Simulation summary

According to vdW-DF-cx, cubic Al₄AsN₃ [Pm3̄m] (remark: doubtful: it includes the strain energy of another functional's geometry) has an excess enthalpy over a mechanical mixture of Fm3̄m AlN and Fm3̄m AlAs of 752.9 meV atom⁻¹.
According to DFT (r2SCAN), Al2AsN [P4/mmm] has an excess enthalpy over a mechanical mixture of Fm3̄m AlN and Fm3̄m AlAs of 864.2 meV atom⁻¹.